DFT results

- Co2N [No. 58], [010], [100] shear strain component = +1.8%: r2SCAN mean distance to the nearest neighbour 1.860 Å, shortest distance from N to its first shell of neighbours 1.847 Å, longest distance from N to its first shell of neighbours 1.889 Å
- SnPdNi2 [No. 63], at the lattice parameters of Ni2AuSn: r2SCAN mean distance to the nearest neighbour 2.611 Å, mean distance from the Pd site to its 14 nearest neighbours 2.845 Å
- OsTiTe [No. 216], at the lattice parameters of TiFeTe: r2SCAN mean distance to the nearest neighbour 2.531 Å, mean distance from the Os site to its 8 nearest neighbours 2.531 Å
- HfSnO4 [No. 47], at the lattice parameters of SnGeO4: HSE06 mean distance to the nearest neighbour 1.968 Å, mean distance from the Hf site to its 6 nearest neighbours 1.988 Å
- Sc2MgGeO6 [No. 164], +1.6% biaxial (0001) strain at constant perpendicular cell length: r2SCAN mean distance to the nearest neighbour 1.985 Å, shortest distance from O to its first shell of neighbours 1.894 Å, longest distance from O to its first shell of neighbours 2.055 Å
- Ga5AsSb4 [No. 8], at the lattice parameters of In5AsSb4: r2SCAN mean distance to the nearest neighbour 2.753 Å, mean distance from the Ga site to its 4 nearest neighbours 2.801 Å
- PbIn2CaBr6 [No. 146], +3% uniaxial deformation along [0001], cell otherwise fixed: r2SCAN mean distance to the nearest neighbour 2.996 Å, shortest distance from Pb to its first shell of neighbours 3.023 Å, longest distance from Pb to its first shell of neighbours 3.061 Å
- Ba4RhAsBrCl [P2/m], +2% uniaxial strain along [010], other dimensions held: r2SCAN mean distance to the nearest neighbour 3.203 Å, shortest distance from Rh to its first shell of neighbours 3.055 Å, longest distance from Rh to its first shell of neighbours 3.155 Å
- Ga4Se3S5 [No. 1], +2.4% biaxial (001) strain at constant perpendicular cell length: r2SCAN mean distance to the nearest neighbour 2.275 Å, shortest distance from Ga to its first shell of neighbours 2.199 Å, longest distance from Ga to its first shell of neighbours 2.497 Å
- B11 TiAu [P4/nmm], +1.12% shear strain between [110] and [001]: r2SCAN mean distance to the nearest neighbour 2.707 Å, shortest distance from Ti to its first shell of neighbours 2.707 Å, longest distance from Ti to its first shell of neighbours 3.325 Å
- Hf3CN2 [No. 71], at the lattice parameters of Ti3CN2: r2SCAN mean distance to the nearest neighbour 2.127 Å, mean distance from the Hf site to its 6 nearest neighbours 2.132 Å
- Pt4Ti3 [No. 139], at the lattice parameters of Ti3Cu4: r2SCAN mean distance to the nearest neighbour 2.525 Å, mean distance from the Pt site to its first shell of neighbours 2.737 Å
- CoZr3 [No. 63], [010], [001] shear strain component = +0.75%: r2SCAN mean distance to the nearest neighbour 2.579 Å, shortest distance from Co to its first shell of neighbours 2.565 Å, longest distance from Co to its first shell of neighbours 2.616 Å
- GaAl4AsSb4 [R3m], +3% biaxial strain in the (0001) plane, other dimensions held: PBEsol mean distance to the nearest neighbour 2.646 Å, shortest distance from Al to its first shell of neighbours 2.482 Å, longest distance from Al to its first shell of neighbours 2.702 Å
- BiLa2O2 [No. 139], +1.6% biaxial (001) strain at constant perpendicular cell length: r2SCAN mean distance to the nearest neighbour 2.665 Å, shortest distance from La to its first shell of neighbours 2.390 Å, longest distance from La to its first shell of neighbours 2.390 Å
- chalcostibite CuSbS2 [No. 62], +1% uniaxial deformation along [001], cell otherwise fixed: r2SCAN mean distance to the nearest neighbour 2.328 Å, shortest distance from Sb to its first shell of neighbours 2.435 Å, longest distance from Sb to its first shell of neighbours 2.586 Å
- HgCu2SiS4 [No. 7], [001], [010] shear strain component = +1.5%: HSE06 mean distance to the nearest neighbour 2.235 Å, shortest distance from Hg to its first shell of neighbours 2.531 Å, longest distance from Hg to its first shell of neighbours 2.561 Å
- Zr4CO3 [No. 10], at the lattice parameters of Zr4CN3: r2SCAN mean distance to the nearest neighbour 2.285 Å, mean distance from the O site to its 6 nearest neighbours 2.323 Å
- PbBrI [No. 166], +2% biaxial (0001) strain at constant perpendicular cell length: HSE06+D3 mean distance to the nearest neighbour 3.165 Å, shortest distance from I to its first shell of neighbours 3.247 Å, longest distance from I to its first shell of neighbours 3.247 Å
- SrTiPt2In [I-4m2], on the lattice of SrTiPt2Al: r2SCAN mean distance to the nearest neighbour 2.720 Å, mean distance from the In site to its 4 nearest neighbours 2.636 Å
- ZnMgSi2Sb3P [No. 1], +1.6% uniaxial deformation along [001], cell otherwise fixed: HSE06 mean distance to the nearest neighbour 2.454 Å, shortest distance from Si to its first shell of neighbours 2.298 Å, longest distance from Si to its first shell of neighbours 2.607 Å
- SnCaSSe [No. 25], at the lattice parameters of SrSnSSe: PBEsol mean distance to the nearest neighbour 2.868 Å, mean distance from the Ca site to its 6 nearest neighbours 3.014 Å
- ZnCaGe [No. 194], at the lattice parameters of CaZnSi: PBEsol mean distance to the nearest neighbour 2.658 Å, mean distance from the Ge site to its 3 nearest neighbours 2.414 Å
- D0a Cu3Ti, -3% uniaxial deformation along [010], cell otherwise fixed: r2SCAN mean distance to the nearest neighbour 2.498 Å, shortest distance from Ti to its first shell of neighbours 2.533 Å, longest distance from Ti to its first shell of neighbours 2.618 Å
- Al2ZnSe4 [No. 111], +1.5% uniaxial deformation along [110], cell otherwise fixed: r2SCAN mean distance to the nearest neighbour 2.424 Å, shortest distance from Zn to its first shell of neighbours 2.467 Å, longest distance from Zn to its first shell of neighbours 2.470 Å
- GaSiO3 [P-31m], +1.5% shear strain between [0001] and [11-20]: r2SCAN mean distance to the nearest neighbour 1.801 Å, shortest distance from O to its first shell of neighbours 1.774 Å, longest distance from O to its first shell of neighbours 1.913 Å
- Mg2Zr2Li [I4/mmm]: r2SCAN (remark: doubtful) mean distance to the nearest neighbour 3.051 Å, lattice constant c 21.35 Å
- Hg2Pb4Se2TeS3 [No. 5], at the lattice parameters of Cd4Hg2Se2TeS3: PBEsol mean distance to the nearest neighbour 2.685 Å, mean distance from the Pb site to its 4 nearest neighbours 2.928 Å
- PtAl2 [No. 140], at the lattice parameters of Al2Cu: r2SCAN mean distance to the nearest neighbour 2.513 Å, mean distance from the Pt site to its 10 nearest neighbours 2.534 Å
- Al2Mg2Sr [No. 139], at the lattice parameters of SrMg2In2: PBEsol mean distance to the nearest neighbour 3.024 Å, mean distance from the Al site to its 4 nearest neighbours 2.871 Å
- zinc blende HgTe, +2.4% biaxial (001) strain at constant perpendicular cell length: r2SCAN mean distance to the nearest neighbour 2.894 Å, shortest distance from Te to its first shell of neighbours 2.894 Å, longest distance from Te to its first shell of neighbours 2.894 Å
- CdZn3O2S2 [No. 5], +3% biaxial (001) strain at constant perpendicular cell length: r2SCAN mean distance to the nearest neighbour 2.139 Å, shortest distance from Cd to its first shell of neighbours 2.258 Å, longest distance from Cd to its first shell of neighbours 2.547 Å